Computed values

- Ga3 Pt5 [Cmmm], substitutional Zn on the Ga site (next to 2 Ga and 10 Pt), substitution level 1/12: r2SCAN a-axis lattice constant 7.456 Å, lattice parameter b 8.063 Å, unit cell dimension c 3.955 Å, mean dopant–neighbour distance over the 12 closest atoms 2.783 Å, volumetric strain based on volume per atom -0.263 %
- C2 Ga1 V1(11-20) surface [P63mc], slab thickness = 6.6 Å: PBEsol conduction band minimum below the vacuum level 4.12 eV
- cubic barium difluoride [Fm-3m], substitutional Y on the Ba site, substitution level 1/8: PET-OMat-S (machine-learned potential) substitution energy E_sub 1.31 eV
- Sb2Se3 [Pnma], Ti substituting for Sb (6-fold site), 12.5% Ti: PBE+D3(BJ) a-axis lattice constant 11.43 Å, lattice parameter b 3.940 Å, unit cell dimension c 11.08 Å, mean dopant–neighbour distance over the 6 closest atoms 2.692 Å, volumetric strain based on volume per atom -5.370 %
- ordered Cs0.5Rb0.5LuSe2 [C2/m]: PET-OMat-S (machine-learned potential) polycrystalline shear modulus in the Voigt-Reuss-Hill approximation 22.00 GPa, isotropic Young's modulus in the Voigt–Reuss–Hill (VRH) scheme 54.89 GPa
- TaAs [I41md]: TPSS calculated Eg 0.00 eV
- tungsten(VI) sulfide (WS3) [Pm-3m], substitutional vanadium on the W site, substitution level 1/8: r2SCAN (remark: doubtful) cell spin magnetic moment 0.999 μB
- ordered Al0.5Ga0.5As [P4/mmm]: PBE+D3(BJ) electronic DOS in a window of about ±0.4 eV centered on the Fermi energy 0.482 states/eV per atom
- chromous fluoride (CrF2) [P21/c], (010) slab, slab thickness = 4.6 Å: HSE06 conduction band minimum below the vacuum level 3.83 eV
- Hg3 Li1 [P63/mmc], substitutional Mg on the Li site, +1.2% equibiaxial strain parallel to (0001), Mg doping level 25%: PBEsol (remark: doubtful) electronic DOS in a window of about ±0.4 eV centered on the Fermi energy 0.271 states/eV per atom
- PtFeCo3Ni3 [C2/m]: PET-OMat-S (machine-learned potential) bulk modulus K 203 GPa
- Ta4WTiC6 [C2/m], (010) surface, 9.4 Å film: r²SCAN+rVV10 vacuum work function 3.96 eV
- YScF6 [Fm-3m], Zr substituting for Y, 1 in 4: r2SCAN a-axis lattice constant 8.362 Å, mean dopant–neighbour distance over the 6 closest atoms 2.102 Å, volumetric strain based on volume per atom -1.062 %
- C1 Hf4 N3 [C2/m]: PBEsol electronic DOS in a window of about ±0.4 eV centered on the Fermi energy 0.258 states/eV per atom
- ordered Hg0.5Mg0.5S [P3m1]: HSEsol calculated widest gap in the density of states around EF 1.658 eV, calculated energy gap between occupied and unoccupied states 1.658 eV
- lithium zinc nitride (LiZnN) [F-43m], substitutional Mg on the Li site, substitution level 1/16: SevenNet-l3i5 (machine-learned potential) substitution energy E_sub 0.06 eV
- magnesium metavanadate (MgV2O6) [C2/m]: PBEsol E_f -2.44 eV per atom; vs observed: formation enthalpy -2202 kJ/mol (298 K)
- ordered MgSe0.5S0.5 [P4/mmm]: LDA (remark: doubtful) highest zone-center phonon frequency of the computed cell 310.2 cm⁻¹
- wolfram (W), (001) thin film, thickness of about 14 Å, with substitution of the outermost W by Au: PBE electronic DOS in a window of about ±0.2 eV centered on the Fermi energy 0.690 states/eV per atom
- AuCu2Al [Pmmm], (110) surface, 8.8 Å film: PBEsol electronic DOS in a window of about ±0.2 eV centered on the Fermi energy 0.346 states/eV per atom
- ordered AlSb0.4P0.4As0.2 [C2]: PBE density 3.458 g/cc, average distance from each atom to its closest neighbor 2.463 Å, a-axis lattice constant 13.01 Å, lattice parameter b 5.834 Å, unit cell dimension c 9.206 Å, lattice parameter β (conventional cell) 134.9 deg
- ordered HfGe0.5Si0.5O4 [I-4m2], neutral missing O atom (next to 1 Ge), supercell of 36 atoms: PBE calculated widest gap in the density of states around EF 3.709 eV, calculated energy gap between occupied and unoccupied states 3.709 eV
- Cd2 Te3 Zn1(11-20) surface [P3m1], slab thickness = 4.6 Å: rev-vdW-DF2 VBM depth below vacuum 5.58 eV
- ordered In0.5Al0.5As0.25Sb0.75 [Pmm2], substitutional Cd on the In site (next to 2 As and 2 Sb), substitution level 1/8: LDA (remark: doubtful: it includes the strain energy of another functional's geometry) substitution energy E_sub 0.74 eV